First-principles data

Within r²SCAN+rVV10, perovskite-type KTaO$_{3}$ ((111)-oriented film under +2% biaxial strain, space group Cm) (remark: not checked against measurements) is found to have an average K–ligand bond length of 2.837 angstrom, a d$_{min}$ of K bonds of 2.775 angstrom, an ECoN(K) of 11.9, a largest potassium shift from the ideal position of 0.05 angstrom, an average Ta–ligand bond length of 2.003 angstrom and a d$_{min}$ of Ta bonds of 1.951 angstrom.